Simulation summary

[r2SCAN and HSE06] orthorhombic CaZr2IrO8 (space group Cmmm): strongest infrared line = 558 cm-1, strongest infrared line's intensity = 4402 km/mol, total infrared intensity = 21179 km/mol, highest polar longitudinal frequency = 805 cm-1
[r2SCAN meta-GGA] Sc6WO12 (space group R-3): strongest infrared line = 464 cm-1, strongest infrared line's intensity = 5488 km/mol, total infrared intensity = 24850 km/mol, highest polar longitudinal frequency = 771 cm-1
[r2SCAN meta-GGA] ilmenite-type AgSbO3: strongest infrared line = 536 cm-1, strongest infrared line's intensity = 816 km/mol, total infrared intensity = 2779 km/mol, highest polar longitudinal frequency = 652 cm-1
[r2SCAN meta-GGA] C-type Lu2Si2O7: strongest infrared line = 911 cm-1, strongest infrared line's intensity = 2068 km/mol, total infrared intensity = 8929 km/mol, highest polar longitudinal frequency = 1172 cm-1
[r2SCAN meta-GGA] Cu3VTe3Se (space group R3m): strongest infrared line = 299 cm-1, strongest infrared line's intensity = 49.7 km/mol, total infrared intensity = 169 km/mol, highest polar longitudinal frequency = 331 cm-1
[r2SCAN+U and HSE06] orthorhombic Mg14MnCrO16 (space group Pmmm): strongest infrared line = 385 cm-1, strongest infrared line's intensity = 5196 km/mol, total infrared intensity = 19477 km/mol, highest polar longitudinal frequency = 712 cm-1
[r2SCAN+rVV10 and r2SCAN] tetragonal MgAl2Te4 (space group I-42m): strongest infrared line = 271 cm-1, strongest infrared line's intensity = 1448 km/mol, total infrared intensity = 2028 km/mol, highest polar longitudinal frequency = 372 cm-1
[r2SCAN meta-GGA] rhombohedral Ba3La4O9 (space group R3): strongest infrared line = 253 cm-1, strongest infrared line's intensity = 3923 km/mol, total infrared intensity = 14275 km/mol, highest polar longitudinal frequency = 596 cm-1
[r2SCAN meta-GGA] rhombohedral Nb3Sb(PO4)6 (space group R3): strongest infrared line = 918 cm-1, strongest infrared line's intensity = 9969 km/mol, total infrared intensity = 55756 km/mol, highest polar longitudinal frequency = 1235 cm-1
[r2SCAN and HSE06] tetragonal BaNd2CuO5 (space group P4/mbm): strongest infrared line = 248 cm-1, strongest infrared line's intensity = 1447 km/mol, total infrared intensity = 6852 km/mol, highest polar longitudinal frequency = 652 cm-1
[r2SCAN+rVV10 and r2SCAN] Sr5SeS4 (space group C2/m): strongest infrared line = 188 cm-1, strongest infrared line's intensity = 822 km/mol, total infrared intensity = 3181 km/mol, highest polar longitudinal frequency = 282 cm-1
[r2SCAN meta-GGA] rhombohedral Bi6TeO12 (space group R-3): strongest infrared line = 239 cm-1, strongest infrared line's intensity = 3360 km/mol, total infrared intensity = 19515 km/mol, highest polar longitudinal frequency = 682 cm-1